First-principles data

HfSSe in P3m1, -1.5% uniaxial strain along [0001]
functional: PBE+D3(BJ)
unit-cell edge length a: 3.660 Å
cell parameter along the c axis: 5.836 Å
crystal density: 7.103 g/cc
average nearest-neighbor distance ⟨dNN⟩: 2.577 Å
shortest Hf–neighbor distance in the first coordination shell: 2.533 Å
longest Hf bond length in the first coordination shell: 2.666 Å

LiSr₃IrO₆ in R-3c, No. 167, +0.5% biaxial strain in the (0001) plane
functional: DFT (PBEsol)
unit-cell edge length a: 9.634 Å
cell parameter along the c axis: 11.05 Å
crystal density: 6.257 g/cc
average nearest-neighbor distance ⟨dNN⟩: 2.138 Å
shortest Li–neighbor distance in the first coordination shell: 2.246 Å
longest Li bond length in the first coordination shell: 2.246 Å

Ti₅Pt₃Si₈ in Pm, No. 6
functional: r2SCAN meta-GGA
unit-cell edge length a: 6.147 Å
lattice parameter b: 3.776 Å
cell parameter along the c axis: 10.15 Å
crystal density: 7.401 g/cc
average nearest-neighbor distance ⟨dNN⟩: 2.477 Å
interaxial angle β in the conventional cell: 91.56 °

W4S7Se in P3m1, -0.5% biaxial strain in the (0001) plane
functional: PBE+D3(BJ)
unit-cell edge length a: 3.153 Å
cell parameter along the c axis: 24.47 Å
crystal density: 8.188 g/cc
average nearest-neighbor distance ⟨dNN⟩: 2.416 Å
shortest W–neighbor distance in the first coordination shell: 2.400 Å
longest W bond length in the first coordination shell: 2.522 Å

BaSrFeBiSe₆ in F-43m, No. 216
functional: DFT (PBE)
unit-cell edge length a: 10.46 Å
crystal density: 5.587 g/cc
average nearest-neighbor distance ⟨dNN⟩: 2.728 Å
shortest Bi–neighbor distance in the first coordination shell: 2.792 Å
longest Bi bond length in the first coordination shell: 2.792 Å

La₁₁Fe₄In₉ in Cmmm, No. 65
functional: DFT (PBE)
unit-cell edge length a: 15.12 Å
lattice parameter b: 22.52 Å
cell parameter along the c axis: 3.884 Å

MgDy4Co in F-43m
functional: DFT (PBE)
unit-cell edge length a: 13.53 Å

TiMo in Cmmm, No. 65, at 8 GPa
functional: DFT (PBE)
unit-cell edge length a: 3.127 Å
lattice parameter b: 4.606 Å
cell parameter along the c axis: 4.246 Å
crystal density: 7.810 g/cc
average nearest-neighbor distance ⟨dNN⟩: 2.636 Å
shortest Ti–neighbor distance in the first coordination shell: 2.636 Å